Ga_As substitutional defect near the Al₂O₃/In₀.₅Ga₀.₅As(001) interface (cation-terminated In₀.₅Ga₀.₅As face), Al₂O₃ on the lower cation-terminated (001) side of In₀.₅Ga₀.₅As, interface 2, site 4.7 Å into the In₀.₅Ga₀.₅As with a coordination shell of 2 Ga and 2 In by hybrid DFT (HSE06) (remark: one site in one model; not converged with the cell's size; this method missed its lab check) => transition level above valence band of In0.5Ga0.5As (0/-1) 0.39 eV, transition level below conduction band of In0.5Ga0.5As (0/-1) 0.13 eV, transition level above valence band of amorphous Al2O3 (0/-1) 2.29 eV, transition level below conduction band of amorphous Al2O3 (0/-1) 3.14 eV